Computed values

formula  theory  remark  result
TiO₂ (101) (I4₁/amd) covered by orthorhombic MoP₂ (010)  r2SCAN+rVV10 with HSE06 band edges  this method failed a lab check: a barrier's change between two metals on one substrate  n-type Schottky barrier 0.174 eV; p-type Schottky barrier 3.42 eV
trigonal La₂O₂Se (011̄1) deposited on cubic BaO (100)  r2SCAN+rVV10  -  W_sep 0.694 J/m^2; shortest interatomic distance across the interface 2.37 Å; interface dipole 1.25 eV